Simulation summary

Crystal, Space group, Theory, Theoretical smallest direct gap [eV], measured
rock-salt strontium monosulfide, "Fm-3m, No. 225", HSE06@PBE, 3.995, "smallest direct gap 4.83 eV (NaCl type, single crystal, 2 K, direct gap at X point)"